Calculated properties

## m-HfO₂, Tc substitutional on Hf, charge +1, spin 1, about C1 symmetry, nucleus: O with 1 Tc at 2.08 Å and 3 Hf at 2.19 to 2.29 Å, 2.08 Å from the atom with the most spin
r2SCAN on HSE06 geometries results
remark: in a test radical the isotropic part was over 25% off the all-electron value
isotropic hyperfine parameter a for ¹⁷O: -4.79 MHz
anisotropic ¹⁷O hyperfine coupling constant b (A∥ = a + 2b): 3.14 MHz

## alpha-quartz GeO2 (P3_121, trigonal), Sb(i), in the lowest form on its migration path
GGA-PBEsol results
remark: a rival form or path lies close; not checked against measurements
defect relaxation volume in charge state +3 at EF = E_VBM: 19.5 Å^3
relaxation volume of the defect with charge +3, electron chemical potential at the CBM: 34.4 Å^3

## CMo (P-6m2, hexagonal), diffusion of interstitial silver
optB86b-vdW on r2SCAN geometries results
remark: not checked against measurements
barrier to migration parallel to the (001) plane: 1.84 eV
barrier to long-range 3D migration: 3.32 eV
transition-state solution energy of Ag, highest saddle, vs. elemental bulk Ag: 13.08 eV
true interstitial energy above the ground-state configuration on a host lattice site: 1.25 eV
migration barrier for purely interstitial diffusion, without occupying a host lattice site: 3.44 eV

## fluorite CaF2, Va(F)-Va(F) associate, in its lowest form at each charge
DD-r2SCAN results
remark: the supercell may bias an open shell's anisotropy; not checked against measurements
min. slope of formation energy vs. (001) biaxial tensile strain across orientational variants of the defect, q = +1, EF = VBM: -21 meV/%
biaxial strain coefficient of the defect formation energy ((001) plane, tensile positive), highest value over all orientations, charge state +1, Fermi energy at the valence-band edge: -15 meV/%
strain derivative of the defect formation energy for uniaxial stress along [110] (tensile strain positive), charge state +1, EF at the VBM, minimum over defect orientations: -10 meV/%
strain coefficient of the formation energy (tension positive) for uniaxial loading along [110] with free lateral relaxation, most positive over orientations, charge +1, Fermi level at EV: -2 meV/%

## Al2O3 on (0001)-oriented Al0.25Ga0.75N, Ga atom (bonded to 3 N at 1.90 to 1.92 Å and 1 F at 1.98 Å; bonded to the added F; 1.2 Å into the Al0.25Ga0.75N from the interface at the Ga face (0001) of Al0.25Ga0.75N) at an O vacancy with added F (charge +1; 0.8 Å into the amorphous Al2O3 from the interface at the Ga face (0001) of Al0.25Ga0.75N) in a stack
r2SCAN ΔSCF on HSE06 geometries results
remark: atoms' shifts narrowly missed their lab check; one small model of the interface; the glass has partly ordered
Ga 2p core-level shift (CLS) from the mean binding energy inside the Al0.25Ga0.75N in the absence of the defect: 1.05 eV

## (110)-oriented CuBr surface, reaction Cu* + Br* + 2 pyridine(g) → Cu vacancy + CuBr(py)2(g) (py = pyridine) at a top Cu atom (originally bonded to 3 Br), 1.78 nm² cell
rev-vdW-DF2//r2SCAN+rVV10 results
remark: not checked against measurements; the whole slab distorted, so it may not be the real surface
overall ΔE per removed atom: 0.08 eV

## ZnEt2 adsorbed on bare amorphous Al2O3, coverage 0.90 per nm², intact
rev-vdW-DF2//r2SCAN+rVV10 results
remark: not checked against measurements; one small patch, and a learned potential made the glass; at best metastable, as a reacted form is lower in r2SCAN+rVV10; a bond of the surface opens
electronic adsorption energy ΔE_ads, exothermic negative: -1.16 eV

## AlCo (Pm-3m, cubic), in tension along [221], other stresses relaxed
r²SCAN results
remark: not checked against measurements; run without spin, though a magnetic state lies lower at the highest stress; in r2SCAN an instability sets in before the peak
engineering strain corresponding to the ideal tensile strength: 25 %

## initially bare MgO(100), then modified (O replaced by 2 F: 11.4 per nm²), recoil ejection of MgF from the surface, kick along the outward normal to the group MgF as a whole with ligands that it shared with its neighbours, which has 4 Mg-F and 1 F-Mg bonds to the surface and whose Mg lies 0.45 Å below the highest atom, 1.41 nm² cell at 0 K
r2SCAN molecular dynamics results
remark: not checked against measurements; the threshold for a recoil of one of its atoms alone could be quite different
threshold energy for recoil ejection: 13.3 eV
recoil threshold in units of the frozen-atom removal energy: 1.24

## interstitial O in amorphous InGaZnO4 (cooled at 270 K/ps), mean over sites
HSE06 (relaxed in HSE06) results
remark: a learned potential made the glass; not checked against measurements, and a related check on crystals missed
effective correlation energy U_eff: -0.60 eV

## Co (Fm-3m, cubic), interstitial N paired with Ti substituting for Co, 108-site supercell
PBEsol on rescaled r2SCAN geometries results
remark: not checked against measurements; only an order of magnitude, with no vibrational entropy
log₁₀ Keq for the pairing reaction X + Y ⇌ XY at 100 °C (dilute limit, concentrations normalized per host atom): 2.5
log₁₀ Keq for the pairing reaction X + Y ⇌ XY at 400 °C (dilute limit, concentrations normalized per host atom): 1.9

## a-Al2O3-coated a-InGa3Zn2O8, added O atom (bonded to 1 Ga at 1.90 Å, 1 Zn at 2.04 Å and 2 In at 2.25 to 2.29 Å; 6.5 Å into the amorphous InGa3Zn2O8 from the interface) at interstitial O (charge -2; 6.5 Å into the amorphous InGa3Zn2O8 from the interface) in a stack
HSE06 ΔSCF results
remark: atoms' shifts narrowly missed their lab check; one small model of the interface; includes a wider rearrangement of the stack; atoms move off their sites
ΔEB(O 1s) referenced to the average line position inside the a-InGa3Zn2O8 layer without the defect: -0.36 eV

## polar orthorhombic Hf0.5Zr0.5O2 (space group Pca2_1) with 3.12% of the cations replaced by Y and 1.56% of the anions replaced by H, stress-free, one quasi-random Zr16Hf15YO63H cell, uniform polarization reversal with oxygen crossing the cation planes, through Pbcm
r²SCAN results
remark: the same calculation in r2SCAN+rVV10 missed its lab check; real films switch at far lower fields
ideal coercive field from the steepest point of the switching energy profile, forward: 16.0 MV/cm
Ec,int from the path's maximum slope, backward direction: 15.9 MV/cm

## oxygen monovacancy in the near-interface region of nitrogen-incorporated SiO2 on the 4H-SiC polar faces, 5.6 Å into the amorphous SiO2 from interface 1, the Si face, (0001), of 4H-SiC against nitrided SiO2, total charge 0, reaction: Si-Si + HF → Si-F + H-Si
r2SCAN+rVV10 + transition-state theory with a kT/h prefactor results
remark: one path at one site in one model; may include a change elsewhere in the stack; more than one step, with one saddle converged; not checked against measurements
log10(k_rev/s⁻¹) with zero-point energy correction at 125 °C: -37.4
log10(k_rev/s⁻¹) with zero-point energy correction at 400 °C: -16.6

## one chlorine atom introduced into the amorphous Ru80P20 structure, mean over cells, without zero-point energy
PBEsol on rescaled r2SCAN geometries results
remark: not checked against measurements; a most stable site has a host atom moved to another place, and a lower one may have been missed; a site's energy may be too low, if the glass itself settled; for H in metallic glasses such barriers are mostly above the measured ones; a learned potential made the glass
activation energy for diffusion Qd: 2.44 eV

## individual In adatom on the (2×1) reconstruction of Ge(100) with all dimer atoms singly H-terminated
transition-state theory on r2SCAN+rVV10 results
remark: this method missed its lab check on barriers; may depend on the cell and k-mesh
per-path rate constant for hopping in the direction with the second-lowest barrier at 25 °C: 1.9e+06 s⁻¹
per-path rate constant for hopping in the direction with the second-lowest barrier at 100 °C: 2.6e+07 s⁻¹
per-path rate constant for hopping in the direction with the second-lowest barrier at 250 °C: 5e+08 s⁻¹
per-path rate constant for hopping in the direction with the second-lowest barrier at 400 °C: 2.6e+09 s⁻¹

## amorphous 1:1:4 indium-gallium-zinc oxide, O atom (bonded to 2 Ga and 1 Zn at 1.83 to 1.95 Å), defect-free, quenched sample 5
HSE06 on r2SCAN geometries results
remark: such values missed their lab check; a learned potential made the glass; the sign means little, as η is near 1
NQCC C_Q for ¹⁷O: 3.94 MHz

## Si diffusion along the coherent interface of W(001) with TiN(001), matched at 1:1 surface cells, rotated by 0°, TiN strained by 5.9% and 5.9%
r²SCAN results
remark: this method missed its lab check; an idealized interface
sum of migration energy along [010] and any defect formation energy: 5.81 eV
sum of migration energy along [-100] and any defect formation energy: 5.81 eV
minimum activation energy over directions, referenced to bulk diffusion: 0.56 eV
activation energy in the easiest direction minus the bulk value, plus the segregation energy: 0.31 eV

## hydroxylated, reconstructed tetragonal SrTiO3(001) with a SrO termination, twofold Sr-bridging OH and lattice OH, after adsorbing 6.6 HCl per nm², reaction HCl(g) → HCl(surface, split or whole), 1.21 nm² cell
r2SCAN+rVV10 results
remark: not checked against measurements; a rebuilt layer, which a real surface needn't reach
mean reaction energy between zero coverage and this coverage: -1.72 eV
mean reaction energy between 5.0 nm⁻² and this coverage: -1.52 eV

## F at an interstitial site in amorphous In-Ga-Zn oxide (In:Ga:Zn = 5:1:6 at. ratio), at a site where it rests at charge -1 as a fluoride ion, with F bonded to Zn at 2.07 Å, Zn at 2.11 Å, In at 2.19 Å, Fermi level at the conduction band minimum, against ½F2
r²SCAN results
remark: a learned potential made the glass; not checked against measurements; one site in one model
energy required to form the defect in charge state -1: -3.17 eV

## gaseous WO2(OtBu)2, name: bis(tert-butoxo)dioxotungsten
B2GP-PLYP-D3(BJ)//ωB97X-D3(BJ) results
remark: not checked against measurements; spin-contaminated
IE_v: 10.54 eV

## gallium zinc oxide (amorphous, 1 Ga per 1 Zn), O atom (bonded to 2 Ga and 1 Zn; 3.80 Å from the defect) at interstitial H (charge -1; as a hydroxyl; nearest metals Zn at 2.4 Å, Zn at 2.4 Å, Zn at 2.5 Å, Zn at 2.6 Å and Ga at 2.7 Å)
HSE06 on r2SCAN geometries results
remark: such values missed their lab check; a learned potential made the glass; metals trap two of the electrons; includes a lasting rearrangement of the glass
NQCC C_Q for ¹⁷O: 5.21 MHz

## amorphous 2:3:1 indium-gallium-zinc oxide, Ga atom (bonded to 4 O at 1.83 to 1.89 Å), defect-free, quenched sample 4
r²SCAN results
remark: such values missed their lab check; a learned potential made the glass
⁷¹Ga quadrupole coupling constant (C_Q): 11.7 MHz
EFG tensor asymmetry: 0.73

## Ti_Si near the Si4O5N2/Si(001) interface, 1.5 Å into the amorphous Si4O5N2 from interface 2, at a site bonded to 1 N + 3 O
HSE results
remark: one site in one model; one charge is only metastable; this method missed its lab check
vertical transition level relative to the Si valence band maximum, q = -1 → 0: 0.87 eV
relaxation energy after the vertical transition from charge -1 to 0: 1.05 eV
total mass-weighted displacement, 0/-1: 3.2 amu^½ Å